{"compound": "O_i near the Al₂O₃/GaN(0001) interface", "system": "2.2 Å into the GaN from interface 1, the Ga face, (0001), of GaN against Al2O3, bonded to 4 Ga at charge +2, bonded to 3 Ga at charge -2", "method": "HSE06", "remark": "one site in one model; shallow levels aren't counted; includes a wider rearrangement of the stack; the defect moves or rebonds away from this site; its depth differs with its charge", "stable charge state q at EF = EV (GaN) [e]": 2, "stable charge state for the Fermi level at the GaN conduction band minimum [e]": -2}
{"compound": "silicon carbide (SiC)", "space_group": "#186", "system": "Si-site Mg impurity at the basal 30° Shockley partial dislocation with C core, 4H polytype, Burgers vector 1/3⟨1-100⟩, line along ⟨11-20⟩, glide plane (0001), core structure: glide set, with its core atoms paired along the line, one defect per 12.3 Å of line", "method": "HSE06 on r2SCAN geometries", "remark": "not checked against measurements", "bulk defect level (-1/-2) above Ev [eV]": 1.15}
{"compound": "wurtzite beryllium oxide", "space_group": "#186", "system": "Rh at the Be position", "method": "r2SCAN with HSE06 band edges", "remark": "less sure for a partly filled d or f shell; the host's gap may be too narrow", "E(+/0) - E_VBM [eV]": 3.32, "donor ionization energy (+/0) [eV]": 6.24, "acceptor ionization energy (0/−) [eV]": 5.47, "E_CBM - E(0/−) [eV]": 4.10, "E(−/2−) - E_VBM [eV]": 7.10, "E_CBM - E(−/2−) [eV]": 2.46}
{"compound": "HfN", "space_group": "Fm-3m", "system": "free-standing 1.17 nm thick (111) film, 9 atomic layers, both faces Hf-terminated, 300 K, current along [1-21]", "method": "RPBE on rescaled r2SCAN geometries", "remark": "not checked against measurements; functionals differ widely on its moments", "ballistic conductance per unit width [G₀/nm]": 10.1, "ballistic conductance per unit cross-sectional area [×10¹⁵ S/m²]": 0.661, "per-area ballistic conductance ratio (G/A)/(G/A)_bulk": 0.583, "electrical conductivity normalized to the bulk value for the same constant relaxation time": 0.220, "G↑/(G↑ + G↓) in the ballistic limit (↑ = majority spin) [%]": 44}
{"compound": "SiO2 on the polar faces of 4H-SiC", "system": "Si dangling bond (backed by three O) with Sb in place of the Si (charge 0; 4.8 Å into the amorphous SiO2 from the interface at the Si face (0001) of 4H-SiC; nearest its centre are Sb at 0.0 Å, O at 1.9 Å and O at 1.9 Å) in a stack", "method": "PBEsol on HSE06 geometries", "remark": "atoms' shifts narrowly missed their lab check; one small model of the interface", "initial-state O 1s BE shift due to the defect for the atom with the lower of 2 distinct values 1.9 Å from its center [eV]": -0.30, "defect-induced initial-state O 1s binding-energy shift for one atom 1.9 Å from the defect center (higher-valued of 2 site types at that distance) [eV]": -0.20, "initial-state contribution to the defect-induced O 1s binding-energy shift of an atom 2.0 Å from the defect's center [eV]": -0.36, "initial-state contribution to the defect-induced O 1s binding-energy shift of an atom 2.7 Å from the defect's center [eV]": 0.15, "initial-state contribution to the defect-induced O 1s binding-energy shift of an atom 2.9 Å from the defect's center [eV]": 0.25, "initial-state contribution to the defect-induced Si 2p binding-energy shift of an atom 3.0 Å from the defect's center [eV]": -0.17}
{"compound": "ruthenium dioxide (RuO₂)", "space_group": "#136", "system": "S at a vacancy trap on the Ru sublattice, S next to 3 O", "method": "RPBE on rescaled r2SCAN geometries", "remark": "not checked against measurements; run without spin, though r2SCAN would give the crystal moments", "binding energy of interstitial sulfur to the vacancy excluding ZPE (positive for attraction) [eV]": 3.66, "zero-point-corrected vacancy binding energy E_bind of interstitial S (ZPE from r2SCAN, positive when binding is favorable) [eV]": 3.69}
{"compound": "CoF2(110)", "system": "vacancy left by removing a top Co atom (originally bonded to 5 F) and 2 F, 1.25 nm² cell", "method": "RPBE//r2SCAN+rVV10", "remark": "not checked against measurements; its electronic state is in doubt", "change in energy once the other metal atoms can change sites [eV]": -0.29}
{"compound": "NiSi2", "space_group": "Fm-3m", "system": "F trapped at a vacancy of Ni", "method": "RPBE on rescaled r2SCAN geometries", "remark": "not checked against measurements", "log10 of the vacancy concentration per host atom required to trap 50% of the F at 100 °C": -12.3, "log10 of the vacancy concentration per host atom required to trap 50% of the F at 400 °C": -7.5, "log10 of the vacancy concentration per host atom required to trap 50% of the F at 800 °C": -5.2}
{"compound": "an N vacancy with added H near the interface of pseudomorphic Al0.25Ga0.75N on GaN(0001)", "system": "1.0 Å into the Al0.25Ga0.75N from interface 1, the Ga face, (0001), of GaN against Al0.25Ga0.75N", "method": "HISS", "remark": "one site in one model; the passivant doesn't stay bonded at the defect; not checked against measurements", "E_pass (vs. H₂ molecules, EF at GaN midgap, exothermic if negative) [eV]": -0.01}
{"compound": "substitutional N on the O site in amorphous Ga-Zn-O (Ga:Zn = 1:2)", "system": "mean over sites", "method": "HSE06", "remark": "a learned potential made the glass; not checked against measurements, and a related check on crystals missed", "reaction energy for filling the oxygen vacancy with ½N₂ (charge state 0 → -1, Fermi level at the CBM, negative if favorable) [eV]": -0.06, "reaction energy for filling the oxygen vacancy with ½N₂ (charge state +2 → -1, Fermi level at the CBM, negative if favorable) [eV]": -1.02}
{"compound": "Pca2_1 Hf₀.₅Zr₀.₅O₂(111) ferroelectric capacitor with Rh(111) electrodes under short-circuit boundary conditions", "system": "6 cation planes thick, ordered alloy, fcc Rh strained to fit the film, abrupt single-domain model, polarization counted from cubic fluorite, with 1/2 O removed and 1/2 F added for each outermost cation at its top interface, polarized away from the top interface", "method": "LDA on r2SCAN+rVV10 geometries", "remark": "not checked against measurements", "change in conduction band offset at the top electrode relative to the stoichiometric interface [eV]": -0.29}
{"compound": "bixbyite indium oxide", "system": "Zr at the In position neighboring F in an interstitial position, charge +1, spin 1/2, on the In site with 6 O at a mean 2.19 Å, about C1 symmetry, nucleus: In with 6 O at 2.09 to 2.23 Å, 2.13 Å from the atom with the most spin", "method": "DD-PBE0 on HSE06 geometries", "remark": "a lower, rearranged state exists; the isotropic part lacks core polarization", "indium-115 isotropic HFC constant [MHz]": -94.3, "b(¹¹⁵In) (A∥ = a + 2b) [MHz]": -2.13}
{"compound": "hafnium oxide (HfO₂)", "space_group": "#29", "system": "Si at the Hf position neighboring an O vacancy defect, charge -1, spin 1/2, on the O site with 3 Hf at a mean 2.10 Å, about C1 symmetry, nucleus: O with 3 Hf at 2.02 to 2.09 Å, 3.05 Å from the atom with the most spin", "method": "r2SCAN on HSE06 geometries", "remark": "the electron may be partly the host's own", "net unpaired spin inside the atomic Voronoi polyhedron [electrons]": 0.023}
{"compound": "Zn/Ni(100) (single adatom)", "method": "transition-state theory on RPBE", "remark": "the same calculation in r2SCAN+rVV10 missed its lab check on barriers", "jump rate per path along the easiest diffusion direction at 25 °C [s⁻¹]": 1.3e+06, "jump rate per path along the easiest diffusion direction at 100 °C [s⁻¹]": 2.6e+07, "jump rate per path along the easiest diffusion direction at 250 °C [s⁻¹]": 7.6e+08, "jump rate per path along the easiest diffusion direction at 400 °C [s⁻¹]": 5e+09}
{"compound": "2H-molybdenum disulfide", "system": "F at the S position neighboring H in an interstitial position, 2H polytype, at the measured lattice, charge -1, Cs symmetry, local vibrational mode: the 3rd highest of 4", "method": "r²SCAN", "harmonic frequency [1/cm]": 872, "harmonic wavenumber with deuterium substituted for the hydrogen atom of the defect [1/cm]": 626}
{"compound": "monoclinic zirconia", "system": "Cl at the O position neighboring Mg at the Zr position, charge -2, spin 1/2, on the O site with 3 Zr at a mean 2.09 Å, about C1 symmetry", "method": "DD-PBE0 on HSE06 geometries", "integrated spin density summed over all Cl sites [electrons]": 0.01, "integrated spin density summed over all Mg sites [electrons]": 0.00, "integrated spin density summed over all O sites [electrons]": 0.29, "integrated spin density summed over all Zr sites [electrons]": 0.70}
{"compound": "amorphous Ga-Zn mixed oxide with a molar Ga-to-Zn ratio of 5:1", "system": "Ga atom (neighbours O at 1.82, 1.84, 1.87 and 1.93 Å; nearest metal Ga at 3.03 Å; 3.8 Å from the defect) at an O vacancy holding one H (charge 0; as H on metal; the missing O was bonded to 3 Ga; nearest metals Ga at 1.8 Å, Ga at 1.9 Å, Ga at 2.5 Å, Ga at 3.0 Å and Zn at 3.0 Å)", "method": "LAK on r2SCAN geometries", "remark": "not checked against measurements; a learned potential made the glass; the isotropic part lacks core polarization; this form is never the stable one in HSE06", "⁶⁹Ga isotropic hyperfine coupling constant [MHz]": -37.8, "⁶⁹Ga principal hyperfine coupling (smallest in magnitude) [MHz]": -34.6, "⁶⁹Ga hyperfine principal value (intermediate in magnitude) [MHz]": -38.7, "principal ⁶⁹Ga hyperfine coupling constant of largest magnitude [MHz]": -40.1}
{"compound": "HfF₄ (100) surface", "system": "ligand transfer F* + SiCl3(CH3) → Cl* + SiFCl2(CH3), which hands Cl to a top Hf atom (originally bonded to 6 F), 1.52 nm² cell", "method": "ωB97M-V//r2SCAN+rVV10", "remark": "not checked against measurements", "energy of adsorption before the reaction step (negative if bound) [eV]": -0.79, "E_rxn, isolated reactants to isolated products [eV]": -0.28, "reaction energy from the separated reactants to the adsorbed products, before desorption [eV]": -0.88, "ΔE_des of the gaseous product [eV]": 0.60}
{"compound": "bare C54-phase TiSi₂(001)", "system": "N atom (in C6H18HfN3; bonded to 2 C and Hf) of reacted HfCp(NMe2)3 (split into C6H18HfN3 (on Si and Ti) and C5H5 (on Ti)), coverage 0.64 per nm²", "method": "r2SCAN+rVV10", "remark": "the thin slab distorts; the surface is metastable, as it has a lower form; other products may be lower", "shortest N–C bond length [angstrom]": 1.44, "d_max(N–C) [angstrom]": 1.45, "N-Hf bond distance [angstrom]": 2.06, "vertical distance above the highest heavy atom of the adsorbate-free surface [angstrom]": 4.3}
{"compound": "the reaction CH3CH2OH* → CH3CHOH* + H* on Ru(0001) precovered with 5.9 Cl per nm²", "system": "1.02 nm² cell", "method": "rev-vdW-DF2", "remark": "this method missed its lab check on clean surfaces' barriers; any barrier to entering the layer is left out", "transition-state energy relative to the gas-phase reactant [eV]": -0.05}
{"compound": "bare Ta(110) substrate", "system": "ordered monolayer of the phosphonic acid C10H6F17O3P (R-PO(OH)2 → RPO3* + H2, R = 1H,1H,2H,2H-perfluorodecyl)", "method": "optB88-vdW on rev-vdW-DF2 geometries", "remark": "this kind of calculation missed its lab check", "coverage Γ of lowest E per molecule (tested at 2.61, 3.26 and 3.72) [molecules/nm²]": 3.26}
{"compound": "amorphous phase of Al₂SiO₅", "system": "reaction Al-O + H2 → Al-H + H-O of one molecule with one Al-O bond, at one 1.92 Å bond picked for a low transition state, with the attacked Al bonded to 5 O, and the leaving O to 3 Al at angles of 124° and 127° to the bond, at the transition state", "method": "r2SCAN+rVV10", "remark": "a learned potential made the glass", "imaginary vibrational frequency with the remaining glass atoms frozen [1/cm]": 442, "Al···O separation of the attacked centre and the leaving atom [angstrom]": 2.68, "distance of the molecule's attacking hydrogen atom from the attacked aluminum atom [angstrom]": 1.73, "H···H distance (attacking atom of the molecule to transferred atom) [angstrom]": 0.98, "distance between the leaving-group oxygen and the transferring hydrogen [angstrom]": 1.26}
{"compound": "gas-phase reaction In(NH₂)₂Cl + NH₃ → In(NH₂)₃ + HCl", "method": "CCSD(T)//ωB97X-D3(BJ)", "molar reaction enthalpy ΔrH at T = 298 K [kJ/mol]": 108.7}
{"compound": "gold (Au)", "space_group": "#225", "system": "Cl diffusing interstitially, under 1 bar each of HCl and H2, as if the solution stayed dilute and no compound formed", "method": "r2SCAN + harmonic transition-state theory", "remark": "not checked against measurements; the small cell strains the interstitial, raising its energy; the small cell strains the saddle, raising its energy; the barrier differs much at the rougher settings that chose the path", "log10 permeability in atoms/(m·s) at 100 °C": -40.2, "log10 permeability in atoms/(m·s) at 400 °C": -14.2, "log10 permeability in atoms/(m·s) at 800 °C": -2.1}
{"compound": "alpha-quartz germanium dioxide", "system": "N at the O position, net spin 2 μB at charge +1 and 1 μB at charge 0", "method": "DD-r2SCAN", "remark": "the same atoms are lower as another defect; such values missed their lab check", "free-to-bound emission linewidth at 0 K (electron capture in charge state +1) [eV]": 0.61, "FWHM at 0 K of the luminescence from hole capture by a centre of charge 0 [eV]": 0.54}
{"compound": "amorphous phase of MgAl₂O₄", "system": "one H2O molecule, at one cell's lowest site, centred 1.96 Å from the nearest atom of the undisturbed glass, closest contact H to O 1.49 Å", "method": "PBE0-D3(BJ) on r2SCAN+rVV10 geometries", "remark": "not checked against measurements; a learned potential made the glass; for the intact gas, which may also react with the glass", "E_sol (vs. free gas, < 0 if bound) [eV]": -0.44}
{"compound": "cubic diamond (carbon)", "system": "substitutional Ca, charge +2, 2 unpaired electrons, no free-carrier scattering, 1e20 defects/cm³", "method": "r2SCAN + T-matrix and Boltzmann transport", "remark": "this method missed its lab check on dopants that give free carriers; leaves out scattering by the defect's spin or reorientation; may not be converged in the phonon mesh; rough, as its spin state depends on the k-points", "phonon heat conductivity at a temperature of 200 K [W/(m·K)]": 650, "phonon heat conductivity at a temperature of 400 K [W/(m·K)]": 422, "phonon heat conductivity at a temperature of 600 K [W/(m·K)]": 372}
{"compound": "amorphous In-Zn mixed oxide with a molar In-to-Zn ratio of 1:1", "system": "O atom (bonded to 2 In and 2 Zn at 1.94 to 2.16 Å), defect-free, quenched sample 5", "method": "r²SCAN", "remark": "such values missed their lab check; a learned potential made the glass", "¹⁷O QCC (C_Q) [MHz]": -2.49, "electric-field-gradient (EFG) asymmetry η": 0.25}
{"compound": "β-silicon nitride", "system": "Rh in an interstitial position, charge -2, spin 1/2, about C3h symmetry, nucleus: N with 3 Si at 1.71 to 1.77 Å, 2.96 Å from the atom with the most spin, mean of 6 alike", "method": "PBEsol on HSE06 geometries", "remark": "this charge is never the stable one", "¹⁴N Fermi contact hyperfine constant [MHz]": 9.81, "dipolar hyperfine coupling T of ¹⁴N (A∥ = A_iso + 2T) [MHz]": 1.43, "¹⁴N quadrupole coupling constant e²qQ/h [MHz]": -2.02, "net unpaired spin inside the atomic Voronoi polyhedron [electrons]": 0.036}
{"compound": "CH₃CH₂CH₃* → CH₃CH₂CH₂* + H*, Al/Cu-terminated θ-CuAl₂(101)", "method": "r2SCAN+rVV10//rev-vdW-DF2", "remark": "the same calculation in rev-vdW-DF2 missed its lab check", "reaction barrier measured from the adsorbed reactant [eV]": 1.49, "transition-state energy relative to the gas-phase reactant [eV]": 1.21}
{"compound": "hydrogenated amorphous silicon (a-Si:H) containing 10% hydrogen (H₁₂Si₁₀₈ supercell)", "system": "reaction Si-H + HCl → Si-Cl + H2 of one molecule with one Si-H bond, at one 1.5 Å bond picked for a low product, with the attacked Si bonded to 1 H and 3 Si, and the leaving H to 1 Si", "method": "rev-vdW-DF2 on r2SCAN+rVV10 geometries", "remark": "barely checked against measurements; a learned potential made the glass; some cells of the glass have a lower form; probably about 0.2 eV too low, to judge by coupled cluster on molecules", "barrier height ΔE‡ relative to the infinitely separated molecule and glass [eV]": 0.87}
{"compound": "fluorine on the nitrogen site near the interface of Si₃N₄ on polar-face GaN", "system": "3.2 Å into the GaN from interface 1, the Ga face, (0001), of GaN against Si3N4", "method": "HISS", "remark": "one site in one model; a metastable level in HSE06; the same calculation in HSE06 missed its lab check", "+2/+1 CTL relative to the GaN VBM [eV]": 3.13, "+1/0 CTL relative to the GaN VBM [eV]": 2.86}